Simulation summary

According to PET-OMat-S (machine-learned potential), monoclinic Al4B2N4AsP in Cm has a bulk modulus of 164 GPa. According to SevenNet-0 (machine-learned potential), LiLuRhSb in F-43m (on the lattice of LiScRhSb) has a bulk modulus of 151 GPa. At the DFT (PBEsol) level, orthorhombic intermetallic W2IrRh3Al2 in Cmcm shows a bulk modulus of 273 GPa. According to PET-OMat-S (machine-learned potential), monoclinic sodium gallium arsenide (NaGaAs) in C2/m has a bulk modulus of 31 GPa. According to PET-OMat-S (machine-learned potential), trigonal intermetallic Ir7Mn2 in P-31m (remark: not the ground state) has a bulk modulus of 230 GPa. At the PET-OMAD-S (machine-learned potential) level, orthorhombic HgZn3Se3Te in Imm2 shows a bulk modulus of 55 GPa. According to PET-OMat-S (machine-learned potential), orthorhombic copper cadmium gallium telluride (CuCd2GaTe4) in Pmn21 has a bulk modulus of 41 GPa. At the r2SCAN meta-GGA level, tetragonal intermetallic MoFe2Ni5 in I4/mmm (remark: doubtful) shows a bulk modulus of 211 GPa. At the MACE-MPA-0 (machine-learned potential) level, V4WIn3 in P4/mmm shows a bulk modulus of 113 GPa. According to DFT (PBEsol), Sr3Zn2P4 in C2/m has a bulk modulus of 59 GPa. At the PET-OMat-S (machine-learned potential) level, tetragonal intermetallic Pt5Ni4Co in P4/mmm shows a bulk modulus of 202 GPa. According to SevenNet-l3i5 (machine-learned potential), orthorhombic intermetallic Mn5Co6Al in Cmmm has a bulk modulus of 72 GPa. At the PET-MAD-S 1.6 (machine-learned potential) level, hexagonal NaGeP in P63mc shows a bulk modulus of 43 GPa. At the r2SCAN meta-GGA level, HfTi2GeO8 in Cmmm shows a bulk modulus of 235 GPa. According to r2SCAN meta-GGA, tetragonal gallium palladium telluride (GaPd6Te) in P4/mmm has a bulk modulus of 159 GPa. According to r2SCAN meta-GGA, Al3CoNi in P3m1 (on the lattice of Al3NiPt) has a bulk modulus of 96 GPa.